Li diffusion within the Σ5 symmetric tilt grain boundary with (210) boundary plane and [001] tilt axis in fcc Rh / PBEsol (remark: the same calculation in r2SCAN missed its lab check) / energy difference between substitutional Li and the most stable state of Li there 0.12 eV / E(Li_Rh + V_Rh pair) − E(most stable Li state there) 0.97 eV / energy difference between the Li interstitial or interstitialcy and the most stable state of Li there 0.00 eV